Computed values

With PBEsol on r²SCAN+rVV10 geometries, we obtain for Al_Hf–V_O pair at the 180° (010) DW in polar o-phase Hf0.5Zr0.5O2 (Pca2_1) (tetragonal pattern preserved, polar layers aligned, layered cation ordering along c, charge state +1, defect at (0, 0, 0) and (0.25, -0.25, 0.25) in the nonpolar parent cell, 3-fold coordinated O site, one defect per 53 Å² of wall area, wall motion with O remaining inside its cation tetrahedron) (remark: not checked against measurements; the defect partly reverses its neighbours; the wall slides freely from some places; only estimated from the clean wall's barrier; uncorrected for its images' field, which can attract the wall) an overall energy barrier for the domain wall to pass the defect, easier direction of 0.411 eV and a ΔE_barrier for the DW to pass the defect, overall, harder direction of 1.049 eV.

Calculations on La in place of Hf at the 180° domain wall on (010) in polar orthorhombic (Pca21) Hf0.5Zr0.5O2 (with the tetragonal pattern kept and the polar layers in register, cations ordered in planes that alternate along c, charge -1, defect at (0, 0, 0) of the non-polar parent's cell, one defect per 53 Å² of wall, wall moving with oxygen staying in its cation tetrahedron) with r²SCAN+rVV10 (remark: not checked against measurements; the wall slides freely from some places; a well on the path isn't counted; uncorrected for its images' field, which can attract the wall) yield an overall energy barrier for the domain wall to pass the defect, easier direction of 0.348 eV and a ΔE_barrier for the DW to pass the defect, overall, harder direction of 0.532 eV.

With HSE06 on r²SCAN+rVV10 geometries, we obtain for a vacancy of Ga paired with O in place of N at the 180° domain wall on (21-30) in wurtzite GaN (an IDB* with a kink every 2½ cells, whose step moves those kinks, charge -2, defect at (0.333, 0.667, 0) and (-0.333, 0.333, 0) of the non-polar parent's cell, one defect per 87 Å² of wall) (remark: not checked against measurements; uncorrected for its images' field, which can attract the wall) an overall energy barrier for the domain wall to pass the defect, easier direction of 1.780 eV and a ΔE_barrier for the DW to pass the defect, overall, harder direction of 1.906 eV.

Calculations on tin substituted for titanium at the head-to-tail 90° (101) domain boundary in tetragonal PbTiO3 (one defect per 89 Å² of domain wall, in charge state 0, at reduced coordinates (0.5, 0.5, 0.5) of the nonpolar parent cell) with r²SCAN on r²SCAN+rVV10 geometries (remark: not checked against measurements; a lower bound) yield an overall energy barrier for the domain wall to pass the defect, easier direction of 0.203 eV, a ΔE_barrier for the DW to pass the defect, overall, harder direction of 0.203 eV and an activation energy for motion of an equal area of pristine domain wall of 0.047 eV.